DFT results

Compound	Case	Method	Remark	Result
amorphous SiO2 with 4.1 OH per nm²	reaction C2H5O* → C2H4 + OH* at a full inhibitor layer of ethanol (bound by EtOH + OH* → C2H5O* + H2O; 3.4 per nm²), 1.45 nm² cell	ωB97M-V//r2SCAN+rVV10	r2SCAN+rVV10 missed its lab check on layers' densities and losses; one patch of a glass that a learned potential made; the slab has a lower form	activation barrier 2.68 eV; reaction energy (to the adsorbed products) 0.50 eV; reaction energy (to the separated products) 0.93 eV; desorption energy of the gaseous product 0.43 eV
H-covered Si(001)-(2×1) with rebonded SB step edges, apart from the reacting sites	reaction H2Se(g) → SeH* + H* (dissociative adsorption) at two neighbouring rebonded atoms at a step's foot (bare Si and bare Si), A = 4.73 nm² per surface cell	HSE06-D3(BJ)//r2SCAN+rVV10	r2SCAN+rVV10 missed its lab check on barriers	activation barrier (from the adsorbed state) 0.06 eV; transition-state energy (relative to the separated reactants) -0.35 eV; reverse barrier 2.72 eV; overall barrier (largest rise from any state to a later one) 0.06 eV